| crystal | symmetry | case | method | remark | result |
|---|---|---|---|---|---|
| CoAl | R-3m | biaxial ε<sub>∥</sub> = +1%, (0001) plane | PBEsol | - | density of states within about 0.2 eV of the Fermi level 0.872 states/eV per atom; mean Fermi velocity 3.539 10⁵ m/s; spin polarisation near the Fermi level -28.37 %; largest spin moment on one atom 0.642 μB; energy relative to the unstrained cell 2.014 meV/atom; mean in-plane stress, positive in tension 2.923 GPa |
| Fe<sub>2</sub>Co<sub>3</sub>Ag<sub>3</sub> | P4mm | uniaxially strained by +1.2% along [100] | PBE | - | density of states within about 0.2 eV of the Fermi level 0.796 states/eV per atom; largest spin moment on one atom 2.937 μB; energy relative to the unstrained cell 0.501 meV/atom; uniaxial stress, positive in tension 1.023 GPa |
| MnFePd<sub>2</sub> | I-4m2 | - | WC | - | density of states within about 0.2 eV of the Fermi level 0.671 states/eV per atom; mean Fermi velocity 3.052 10⁵ m/s; spin polarisation near the Fermi level 49.48 %; largest spin moment on one atom 3.500 μB |
| VNiP | F-43m | - | LDA | - | density of states within about 0.2 eV of the Fermi level 0.893 states/eV per atom; mean Fermi velocity 1.780 10⁵ m/s; spin polarisation near the Fermi level 57.55 %; largest spin moment on one atom 1.429 μB |
| Mg<sub>2</sub>PtPd | Fm-3m | uniaxially strained by +0.5% along [111] | PBE | - | density of states within about 0.2 eV of the Fermi level 0.372 states/eV per atom; mean Fermi velocity 7.652 10⁵ m/s; energy relative to the unstrained cell 0.218 meV/atom; uniaxial stress, positive in tension 0.856 GPa |
| RuCoNi3Al5 | Amm2 | - | LDA | - | density of states within about 0.2 eV of the Fermi level 0.570 states/eV per atom; spin polarisation near the Fermi level -1.31 %; largest spin moment on one atom 0.178 μB |
| face-centered cubic Ru | - | - | LDA | doubtful | density of states within about 0.2 eV of the Fermi level 1.015 states/eV per atom |
| PdFeTe<sub>2</sub>Se<sub>2</sub> | P2/m | - | r2SCAN | - | density of states within about 0.2 eV of the Fermi level 0.393 states/eV per atom; spin polarisation near the Fermi level -21.75 %; largest spin moment on one atom 1.498 μB |
| AuCuSn8 | C222 | -0.5% biaxial strain in the (001) plane | PBE | - | density of states within about 0.2 eV of the Fermi level 0.442 states/eV per atom; energy relative to the unstrained cell 0.664 meV/atom |
| ordered W<sub>0.5</sub>Mo<sub>0.5</sub>N | Imm2 | biaxial ε<sub>∥</sub> = -1.6%, (010) plane | PBEsol | - | density of states within about 0.2 eV of the Fermi level 0.427 states/eV per atom; energy relative to the unstrained cell 12.43 meV/atom; mean in-plane stress, positive in tension -12.59 GPa |
| La<sub>3</sub>Al | Pm-3m | - | PBEsol | - | density of states within about 0.2 eV of the Fermi level 1.361 states/eV per atom; mean Fermi velocity 3.166 10⁵ m/s |
| ZnAg<sub>2</sub>Ge | Fm-3m | - | SCAN | - | density of states within about 0.2 eV of the Fermi level 0.297 states/eV per atom; mean Fermi velocity 9.701 10⁵ m/s |
| NbPtS4 | P2/m | - | PBE | - | density of states within about 0.2 eV of the Fermi level 0.617 states/eV per atom |
| Cu<sub>4</sub>As<sub>2</sub>Se | P-6m2 | - | optB88-vdW | - | density of states within about 0.2 eV of the Fermi level 0.669 states/eV per atom |
| MoCd3 | Pm-3m | - | PBE | - | density of states within about 0.2 eV of the Fermi level 0.525 states/eV per atom; mean Fermi velocity 2.564 10⁵ m/s; shear modulus (Hill average) 46.11 GPa; Young's modulus (Hill average) 120.4 GPa; elastic constant C11 140.5 GPa; elastic constant C12 84.91 GPa |
| TaWSe<sub>4</sub> | - | 2D sheet, biaxial in-plane strain ε = +2.25% | r2SCAN | - | density of states within about 0.2 eV of the Fermi level 0.432 states/eV per atom |
| PtAl | Pm-3m | at the lattice parameters of NiAl | optB88-vdW | - | density of states within about 0.2 eV of the Fermi level 0.291 states/eV per atom; mean Fermi velocity 10.73 10⁵ m/s |
| MoSiC<sub>2</sub> | P3m1 | at 16 GPa | PBE | - | density of states within about 0.2 eV of the Fermi level 0.401 states/eV per atom |
| Fe<sub>2</sub>Co<sub>2</sub>Ni | I4mm | +3.6% shear, axes [110] and [001] | PBEsol | - | density of states within about 0.2 eV of the Fermi level 1.256 states/eV per atom; spin polarisation near the Fermi level -73.14 %; largest spin moment on one atom 2.550 μB; energy relative to the unstrained cell 6.143 meV/atom; shear stress 5.055 GPa |
| Sn<sub>4</sub>ZnTe<sub>5</sub> | I4/mmm | - | r2SCAN | - | density of states within about 0.2 eV of the Fermi level 0.075 states/eV per atom |
| ZrNbTi<sub>2</sub>Si<sub>4</sub> | Pmmm | - | r2SCAN | - | density of states within about 0.2 eV of the Fermi level 0.500 states/eV per atom |
| TaPdSi<sub>4</sub> | F222 | at 20 GPa | PBEsol | - | density of states within about 0.2 eV of the Fermi level 0.576 states/eV per atom |
| TaWO<sub>4</sub> | P-6m2 | biaxial ε<sub>∥</sub> = -0.75%, (0001) plane | PBEsol | - | density of states within about 0.2 eV of the Fermi level 0.493 states/eV per atom |
| TiSnTe<sub>4</sub> | P3m1 | - | LDA | - | density of states within about 0.2 eV of the Fermi level 0.609 states/eV per atom |